According to MACE-MPA-0 (machine-learned potential), MnCoPd2Ge8 (I4mm) (remark: not the ground state) has a ΔE_f of 0.04 eV atom⁻¹.
At the SG4 level, Ge4SeTe3 (Cm) shows a ΔE_f of -0.14 eV atom⁻¹.
At the WC level, Ga3Co4Nb (I4/mmm, #139) (remark: doubtful: it includes the strain energy of another functional's geometry) shows a ΔE_f of -0.34 eV atom⁻¹.
At the LAK level, Zr3TiO8 (P-43m) shows a ΔE_f of -3.70 eV atom⁻¹.